Calculated properties

With r2SCAN, we obtain for intermetallic Pd9CuGa2 (P4/mmm, tetragonal) a formation energy of -0.3 eV per atom. With r2SCAN, we obtain for intermetallic Mg3Ni4In2 (P-3m1, trigonal) a width of hyperbolic range of 0.00 eV and a mean interband ε2 from 800 to 2500 nm of 16. With r²SCAN+rVV10, we obtain for C5H9ClI5N5O (P-1) a mean Bader charge (C) of 1.03 e, a mean Bader charge (H) of 0.48 e, a mean Bader charge (O) of -1.24 e, a mean Bader charge (N) of -1.34 e, a mean Bader charge (I) of -0.15 e and a mean Bader charge (Cl) of -0.76 e. With r2SCAN, we obtain for intermetallic Au3InSn2 (I4/mmm, tetragonal) a states at Fermi level with spin-orbit coupling of 0.41 per eV per atom. Calculations on B2K3O6Pu (C2/m, monoclinic) with HSE06 yield a theoretical band gap of 3.0 eV. Calculations on MgZrIr4Zn2 (P4/mmm) with r2SCAN yield a field gradient Vzz (Mg) of 0.14 ×10²¹ V/m², a field gradient's asymmetry (Mg) of 0.00, a quadrupole coupling size (Mg) of 0.690 MHz, a highest NQR line (Mg) of 0.207 MHz, a field gradient Vzz (Zr) of -0.21 ×10²¹ V/m² and a field gradient's asymmetry (Zr) of 0.00. Calculations on lanthanum niobium rhodium arsenide (La2NbRh3As4) (P-4m2, tetragonal) with r2SCAN yield an electrons per atom (filled shells, Rh 4d) of 8.3, a band centre from the Fermi level (filled shells, Rh 4d) of -2.76 eV, an electrons per atom (filled shells, As 4s) of 1.5, a band centre from the Fermi level (filled shells, As 4s) of -11.77 eV, an electrons per atom (filled shells, As 4p) of 3.4 and a band centre from the Fermi level (filled shells, As 4p) of -4.07 eV. With r2SCAN, we obtain for neodymium iron silicide (NdFeSi) (P4/nmm, tetragonal) a mean Bader basin volume (Nd) of 22.5 Å³, a mean Bader basin volume (Fe) of 13.6 Å³ and a mean Bader basin volume (Si) of 22.9 Å³. Calculations on barium tin bismuth arsenide (Ba2SnBiAs) (P21/m, monoclinic) with HSE06 yield a theoretical band gap of 0.0 eV. With r2SCAN, we obtain for intermetallic La6AgAl5 (Cmmm, orthorhombic) a plasma frequency of 2.30 eV, a rms Fermi velocity of 2.62 ×10⁵ m/s, a resistivity times mean free path of 28.5 ×10⁻¹⁶ Ω m², a lowest plasma frequency of 2.24 eV, a highest plasma frequency of 2.38 eV and a resistivity times mean free path along best axis of 26.8 ×10⁻¹⁶ Ω m². Calculations on Ag2CdGaF8 (P2/m) with r2SCAN yield a mean electron effective mass of 10.00 electron masses. With r²SCAN with spin–orbit coupling, we obtain for C14H32Gd2O28 (P-1) a spin magnetisation of 0.25 T.